First-principles data

compound & space group & system & theory & result \\
\hline
ZrMoO$_5$ (0 0 1) & C2/c, #15 & top layer a half-occupied layer of Zr, then O & r2SCAN & mean tensile surface stress (τ$_{11}$ + τ$_{22}$)/2 -0.1 N/m \\
Y$_{0.75}$Lu$_{0.25}$NiO$_3$ & Pnma, #62 & substitutionally disordered alloy & r2SCAN+U & mean separation between nearest-neighbor lutetium and oxygen atoms 2.36 Å; mean separation between nearest-neighbor yttrium and oxygen atoms 2.39 Å \\